According to r2SCAN+rVV10, Cs₄AgAuI₂ (space group P2/m) has a calculated least direct gap of 2.08 eV and a calculated band gap with spin-orbit coupling of 1.95 eV.

At the r²SCAN level, CaPt₅As₂ (space group Immm) shows a field gradient Vzz (Ca) of 2.30 ×10²¹ V/m², a field gradient's asymmetry (Ca) of 0.38, a quadrupole coupling size (Ca) of 2.27 MHz, a highest NQR line (Ca) of 0.478 MHz, a field gradient Vzz (As) of 10.9 ×10²¹ V/m² and a field gradient's asymmetry (As) of 0.12.